With GGA-PBEsol, we obtain for a neutral Co-on-Ni antisite (next to 4 Mn and 8 Ni) in MnFeCoNi5 (space group P4/mmm) (32-atom cell) a mean radial displacement of the defect's first coordination shell (positive outward) of -0.005 Å and a greatest distance moved by any host atom of 0.012 Å. Calculations on a 2D sheet of rhombohedral Bi2Se3 (space group No. 166) (3-layer-thick film) with PBE+D3(BJ) yield an average nearest-neighbour interatomic distance of 2.901 Å, a thickness excluding van der Waals radii of 26.04 Å and an average layer spacing d_avg of 9.511 Å. Calculations on a neutral vacant copper site (Va(Cu)) in CuRh2S4 (space group No. 141) (28-atom supercell, referenced to the pure elements) with revPBE (remark: doubtful: it includes the strain energy of another functional's geometry) yield an energy of formation of 1.28 eV. With GGA-PBEsol, we obtain for AsCuGaPt (space group No. 156) (remark: without LO-TO splitting) a highest-frequency Γ mode without LO–TO splitting of 246 cm⁻¹. With r²SCAN, we obtain for CHfNTi (space group No. 99) a DOS near E_F (about ±0.4 eV) of 0.255 states/eV per atom. Calculations on a 2D sheet of In2SSe (space group No. 156) (1-layer slab) with PBE+D3(BJ) yield an average electron effective mass of 0.22 m_0. With GGA-PBE, we obtain for a neutral vacant silicon site (Va(Si)) (site 4 of 4) in CGeSi4 (space group No. 156) (24-atom supercell) (remark: doubtful) a DOS near E_F (about ±0.4 eV) of 0.216 states/eV per atom. Measurements on SnO (P4/nmm) find an electron affinity of 3.8 eV (printed film about 4 nm thick, UPS). With PBE+D3(BJ), we obtain for a sheet of alpha-SnO (space group P4/nmm) (3 layers) an E_vac − E_CBM of 3.78 eV. With GGA-PBEsol, we obtain for a neutral Si vacancy in willemite-II Si3N4 (space group I-43d) (28-atom cell) a mean radial displacement of the defect's first coordination shell (positive outward) of 0.123 Å and a greatest distance moved by any host atom of 0.161 Å. With GGA-PBEsol, we obtain for AlNb6Sn (space group No. 200) a volume per atom of 17.6 A^3/atom. With GGA-PBE, we obtain for a (110)-oriented surface of cubic BSb (3.7 Å slab) a γ_surf of 0.91 J m⁻². With GGA-PBEsol, we obtain for a (001)-oriented surface of Al9Nb2Ta (space group No. 71) (11.5 Å slab) a γ_surf of 2.15 J m⁻². With r²SCAN, we obtain for a (11-20)-oriented surface of CCrMoN (space group No. 187) (4.2 Å slab) (remark: doubtful) a γ_surf of 2.99 J m⁻². Calculations on the (110) surface of Sc2InGaN4 (space group P4/mmm) (6.7 Å film) with DFT-LDA yield a calculated electronic band gap of 0.00 eV. Experiment gives O2Si (amorphous) an electron affinity of 0.9 eV (298 K). Calculations on a (001)-oriented surface of alpha-cristobalite O2Si (space group No. 96) (5.3 Å slab) with GGA-PBE yield an E_vac − E_CBM of 4.66 eV. With GGA-PBE, we obtain for a (11-20)-oriented surface of MoN2Ti (space group No. 194) (5.7 Å slab) a vacuum work function of 3.53 eV.